We ran DFT-PBEsol on the band of the Hf-O stretch of OH bonded to Hf (the 3rd highest in wavenumber of 3 such; 2 modes per cell) at the reacting site before the step Hf-O-H* + ZrCl4 → Hf-O-ZrCl3* + HCl (earlier: HfCl4 binds at O-H and loses Cl as HCl, then H2O replaces the grafted group's Cl with OH, releasing HCl (three times)) on (101)-oriented alpha-cristobalite SiO2 with 4.9 Q3 Si-OH surface sites per nm² (1.6 nm² surface cell) (remark: not checked against measurements) and found that its out-of-plane IR intensity per cell is 2.3 km/mol.

When the band of the bend of SiH bonded to Ge (mixed with the bend of H bonded to two Si; one mode per cell) at the reacting site after the step SiH2Cl* → SiH* + HCl(g) (at two bonded surface atoms (Ge-SiH2Cl and Ge-H)) on otherwise H-covered Si(110) (1.3 nm² cell) is calculated with r2SCAN+rVV10 (remark: not checked against measurements; this method's intensities are noisy on Si and Ge, and weak ones by twofold or more; the product may have lower forms), the out-of-plane IR intensity per cell is 3.1 km/mol.